DFT (PBEsol) predicts that La3MnAlS7 (P63) (remark: not the ground state) has a lattice constant a of 10.12 Å and a lattice constant c of 5.961 Å. Experimentally, La3MnAlS7 (P63) has a = 10.224, c = 6.02 Å.